DFT results

Q: What does PBEsol on HSE06 geometries give for S substituting for O in m-zirconium(IV) oxide (charge -1, spin 1/2, on the O site with 3 Zr at a mean 2.09 Å, about C1 symmetry, nucleus: O with 4 Zr at 2.15 to 2.28 Å, 2.15 Å from the atom with the most spin)?
A: The ¹⁷O A_iso is 2.16 MHz, the ¹⁷O anisotropic HFCC A_aniso (A∥ = A_iso + 2A_aniso) is -4.96 MHz, the ¹⁷O nuclear quadrupole coupling e²Qq/h is -0.35 MHz and the local spin population from Voronoi analysis is 0.059 electrons.

Task: estimate the DD-PBE0 on HSE06 geometries result for a defect pair of Al substituting for Hf and La substituting for Hf in monoclinic hafnium(IV) oxide (P21/c) (charge -1, spin 1/2, about C1 symmetry, nucleus: O with 3 Hf at 2.05 to 2.12 Å, 4.76 Å from the atom with the most spin) (remark: this charge is never the stable one).
Answer: ¹⁷O A_iso -4.82 MHz, ¹⁷O anisotropic HFCC A_aniso (A∥ = A_iso + 2A_aniso) -3.34 MHz, ¹⁷O nuclear quadrupole coupling e²Qq/h -0.65 MHz and local spin population from Voronoi analysis 0.018 electrons

Q: What does r²SCAN on HSE06 geometries give for Al on Zr's site next to Sc on Hf's site in HfZrO4 (Pc) (polar orthorhombic phase, Hf and Zr in alternate (001) planes, charge -1, spin 1/2, about C1 symmetry, nucleus: O with 2 Zr at 2.01 to 2.26 Å and 1 Hf at 2.13 Å, 2.63 Å from the atom with the most spin) (remark: this charge is never the stable one; in a test radical the isotropic part was over 25% off the all-electron value)?
A: The ¹⁷O A_iso is -15.5 MHz and the ¹⁷O anisotropic HFCC A_aniso (A∥ = A_iso + 2A_aniso) is -12.8 MHz.

Task: estimate the PBEsol on HSE06 geometries result for Cl on O's site next to Si on Al's site in α-Al2O3 (R-3c) (charge +1, spin 1/2, about C1 symmetry, nucleus: O with 3 Al at 1.81 to 1.92 Å, 2.46 Å from the atom with the most spin) (remark: this charge is never the stable one).
Answer: ¹⁷O A_iso -42.9 MHz, ¹⁷O anisotropic HFCC A_aniso (A∥ = A_iso + 2A_aniso) -7.97 MHz, ¹⁷O nuclear quadrupole coupling e²Qq/h 2.58 MHz and local spin population from Voronoi analysis 0.064 electrons